DFT results

| Crystal | Space group | Theory | 44 component of the elastic stiffness tensor in Voigt notation [GPa] | 55 component of the elastic stiffness tensor in Voigt notation [GPa] | 66 component of the elastic stiffness tensor in Voigt notation [GPa] | 15 component of the elastic stiffness tensor in Voigt notation [GPa] | 25 component of the elastic stiffness tensor in Voigt notation [GPa] | 35 component of the elastic stiffness tensor in Voigt notation [GPa] |
|---|---|---|---|---|---|---|---|---|
| Cs3Sb2(NO3)3F6 | C2/c | r2SCAN | 8.0 | 6.1 | 4.6 | -2.8 | 0.5 | -0.1 |